FeCoAl2 [P4/mmm], (111) surface
functional: r2SCAN
r2SCAN-calculated oxygen adsorption energy ΔE_O: -1.06 eV
r2SCAN-calculated carbon adsorption energy ΔE_C: 2.00 eV
r2SCAN-calculated ΔΔE_ads(C − O): 3.05 eV

HfCd [P4/nmm], (100) surface plane
functional: r2SCAN
r2SCAN-calculated oxygen adsorption energy ΔE_O: -3.43 eV

Sc2GeSe [I41/amd], (001) surface plane, slab: large
functional: r2SCAN
r2SCAN-calculated oxygen adsorption energy ΔE_O: -0.65 eV

Co2Pd2Pt [Cmcm], (010) surface plane
functional: r2SCAN
r2SCAN-calculated oxygen adsorption energy ΔE_O: 0.04 eV

Ni2Pt [C2/c], (001) surface
functional: r2SCAN
r2SCAN-calculated oxygen adsorption energy ΔE_O: 0.63 eV

Pt3Ag2Au4 [Cm], (001) surface, slab: large
functional: r2SCAN
r2SCAN-calculated oxygen adsorption energy ΔE_O: 1.41 eV
adsorption energy of OH calculated with the r²SCAN functional: 0.60 eV
r2SCAN adsorption energy of O relative to that of OH: 0.81 eV

spinel CoCr2O4 [Fd-3m], (100) surface plane
functional: r2SCAN
r2SCAN-calculated oxygen adsorption energy ΔE_O: 0.88 eV
adsorption energy of CO calculated with the r²SCAN functional: -1.65 eV
r2SCAN adsorption energy of O relative to that of CO: 2.53 eV

Mn2FeOs2Ir [P4/mmm], (103) surface plane
functional: r2SCAN
r2SCAN-calculated oxygen adsorption energy ΔE_O: -0.90 eV
r2SCAN-calculated nitrogen adsorption energy ΔE_N: -1.39 eV
r2SCAN-calculated ΔΔE_ads(N − O): -0.50 eV